DFT results

formula & case & theory & remark & EA (bulk band edge, mean of both faces) [eV] \\
\hline
freestanding (201)-oriented antipolar Pbca HfO2 thin film with a thickness of 12 cation layers & orientation given in the axes of a 10.0 × 5.2 × 5.0 Å cell, both faces clean & one-shot HSE06 on r2SCAN+rVV10 orbitals and geometries & not checked against measurements; the k-mesh can miss a band edge & 1.04 \\
freestanding (100)-oriented antipolar Pbca Hf0.5Zr0.5O2 thin film with a thickness of 6 cation layers & Miller indices referred to a 10.0 × 5.2 × 5.1 Å cell, alternating Hf and Zr planes, 4 H2O adsorbed per 27 Å² cell on each surface & HSE06 on r2SCAN+rVV10 geometries & not checked against measurements; some molecules are loosely bound and turn easily; sensitive to the arrangement of H; the k-mesh can miss a band edge & 3.17 \\